DFT results

We ran rSCAN on RbKMgCl4 [No. 107] and found that its formation enthalpy is -2.22 eV atom⁻¹.

We ran PBEsol on Ba2Sr2Mg4Si3Ge [No. 107] and found that its wavenumber of the lowest-lying optical phonon at the Brillouin zone centre (negative if imaginary) is 76.65 1/cm.

We ran r²SCAN+D3(BJ) on In2Ga2TeSe2S [Cm] and found that its directional harmonic mean hole mass ⟨1/m_h*⟩⁻¹ is 0.364 m0, its highest zone-center phonon frequency of the computed cell is 287.5 1/cm and its energy of mixing ΔE_mix (reference states: In4TeSe2S and Ga4TeSe2S, both in space group Cm) is 13.05 meV per atom.

We ran HISS on CsGeF3 [No. 11] and found that its theoretical bandgap is 5.33 eV.